DFT results

crystal & system & theory & remark & result \\
\hline
OH-terminated amorphous HfO$_2$ (6.7 OH nm⁻²) & reaction MoOCl4 → MoOCl3* + Cl*, in-plane cell area 1.19 nm² & r2SCAN+rVV10 & one patch of a glass that a learned potential made; other bonds change too & Bader charge of the reacting Hf atom at the transition state 2.67 e; Bader charge of the reacting O atom at the transition state -1.05 e; Bader charge of the reacting Mo atom at the transition state 2.54 e; Bader charge of the reacting Cl atom at the transition state -0.71 e \\
bare W$_2$N(001) isostructural with tetragonal β-Mo$_2$N & reaction HfCl4 → HfCl3* + Cl*, in-plane cell area 1.46 nm² & r2SCAN+rVV10 & the slab has a lower form & Bader charge of the reacting Hf atom at the transition state 1.71 e; Bader charge of the reacting Cl atom at the transition state -0.65 e \\